| crystal | symmetry | method | remark | mixing enthalpy with respect to Cm GdBiO₃ and Cm GdBiS₃ [meV/atom] |
|---|---|---|---|---|
| monoclinic GdBiSO₂ | Cm | rMS-RPBEl | doubtful: it includes the strain energy of another functional's geometry | 112.8 |